[DFT (PBEsol)] potassium gold bromide K2AuBr4 [No. 123], neutral gold vacancy, 28-atom cell: DOS near EF (about ±0.4 eV) = 0.230 states/eV per atom
[r2SCAN meta-GGA] SrMgPdGe2 [I-4m2]: heat of formation = -0.65 eV atom⁻¹
[MS0] KNa2SbCl6 [No. 146], neutral native chlorine interstitial, 30-atom cell (remark: doubtful: the moment doesn't fit the electron count, so bands are partly filled on this k-mesh): total magnetic moment per cell = 0.503 μB, largest local magnetic moment (spin contribution) = 0.101 μB
[N12] Hf4PdCu intermetallic [No. 123], (110) facet, 6.7 Å film: work function Φ = 3.59 eV
[r2SCAN meta-GGA] W5Si3 [C2/c], Bi substituting for W (15-fold site), 1 in 20: unit-cell edge length a = 10.90 Å, b-axis lattice constant = 9.676 Å, lattice parameter c = 4.999 Å, average distance from the dopant site to its 15 nearest neighbors = 2.983 Å, change in average atomic volume = 2.507 %
[PBEsol+DMFT] LaFeIn5 intermetallic [No. 123], neutral native lanthanum interstitial, 28-atom cell (remark: not the ground state): max. long-lived d moment (PM state) = 1.276 μB, largest instantaneous d-electron local moment = 2.106 μB
[r2SCAN meta-GGA] HfTiN2 [R3m], neutral Hf-on-Ti antisite, 28-atom cell: DOS near EF (about ±0.4 eV) = 0.351 states/eV per atom
[HSE06 hybrid DFT] magnesium nickel oxide Mg2NiO3 [No. 164]: calculated widest band gap in the vicinity of the Fermi level = 5.088 eV, calculated occupied-unoccupied gap = 5.088 eV, largest local magnetic moment (spin contribution) = 1.730 μB
[HISS] In3Ga5Se6S2 [Pm], Si substituting for Ga (site 4 of 5), 1 in 10 (remark: doubtful): total magnetic moment per cell = 0.500 μB, largest local magnetic moment (spin contribution) = 0.044 μB
[r2SCAN+rVV10] Ti2WAl [P4/mmm], (110) surface, 9.1 Å film: work function Φ = 4.73 eV
[EAM (force field)] FeAu4 intermetallic [No. 139]: arithmetic mean of the Voigt and Reuss shear moduli = 35.55 GPa, E_Hill = 99.52 GPa, elastic constant C11 = 235.8 GPa, elastic constant C12 = 127.9 GPa, elastic constant C13 = 151.7 GPa, elastic constant C33 = 170.0 GPa
[r2SCAN+rVV10] RhTeCl [C2/m], sheet, 3 layers: directionally averaged hole effective mass (harmonic mean) = 3.057 m_0